1. amorphous In-Ga-O with In:Ga = 1:1, O atom (bonded to 1 In and 2 Ga; 3.64 Å from the defect) at an O vacancy holding one H (charge +1; as H on metal; the missing O was bonded to 1 In and 2 Ga; nearest metals Ga at 1.6 Å, In at 2.2 Å, Ga at 2.8 Å, In at 3.4 Å and Ga at 3.6 Å): LAK on r²SCAN geometries (remark: such values missed their lab check; a learned potential made the glass; includes a lasting rearrangement of the glass) nuclear quadrupole coupling constant C_Q of ¹⁷O -5.00 MHz
2. a-InGaZnO₄ (low density, 5.53 g/cc), O atom (bonded to 3 In and 1 Ga; 3.61 Å from the defect) at an O vacancy with one H 2.5 Å away (charge -1; as H on metal; the missing O was bonded to 4 In; the metals nearest to the vacant site are In at 1.9 Å, In at 2.0 Å, In at 2.5 Å, In at 2.7 Å and Ga at 3.6 Å): r2SCAN meta-GGA (remark: such values missed their lab check; a learned potential made the glass; metals trap two of the electrons, and in HSE06 such forms are almost never as stable as charge +1; includes a lasting rearrangement of the glass) nuclear quadrupole coupling constant C_Q of ¹⁷O 2.96 MHz, quadrupolar asymmetry parameter ηQ 0.26
3. amorphous indium gallium zinc oxide with an atomic ratio of In:Ga:Zn = 2:3:1, O atom (bonded to 3 In and 1 Zn at 2.04 to 2.20 Å), defect-free, quenched sample 7: r²SCAN with semicore states (remark: such values missed their lab check; a learned potential made the glass; the sign means little, as η is near 1) nuclear quadrupole coupling constant C_Q of ¹⁷O -1.92 MHz
4. amorphous Ga-Zn-O with Ga:Zn = 2:1, O atom (bonded to 3 Ga; 2.60 Å from the defect) at interstitial H (charge -1; as H on metal; nearest metals Zn at 1.7 Å, Ga at 1.7 Å, Ga at 3.2 Å, Ga at 3.3 Å and Ga at 3.4 Å): HSE06 on r²SCAN geometries (remark: such values missed their lab check; a learned potential made the glass; usually not the lowest form at this charge; includes a lasting rearrangement of the glass) nuclear quadrupole coupling constant C_Q of ¹⁷O 5.88 MHz